Simulation summary

Compound & System & Theory & Remark & log10(k/s⁻¹) from the adsorbed state at 100 °C & log10(k/s⁻¹) from the adsorbed state at 200 °C & log10(k/s⁻¹) from the adsorbed state at 300 °C & log10(k/s⁻¹) from the adsorbed state at 400 °C \\
\hline
SiO$_2$(101) (α-cristobalite, 4.9 single silanols/nm²) & reaction O-Zr(NEtMe)(OH)2* + H2O → O-Zr(OH)3* + HNEtMe (co-reactant's ligand exchange; following O-H* + Zr(NEtMe)4 → O-Zr(NEtMe)3* + HNEtMe and then O-Zr(NEtMe)3* + H2O → O-Zr(NEtMe)2(OH)* + HNEtMe and then O-Zr(NEtMe)2(OH)* + H2O → O-Zr(NEtMe)(OH)2* + HNEtMe; the grafted Zr is bonded to one O and one OH of the surface), 1.63 nm² surface cell & transition-state theory on r2SCAN+rVV10 & this method missed its lab check on barriers & 10.7 & 10.9 & 11.1 & 11.2 \\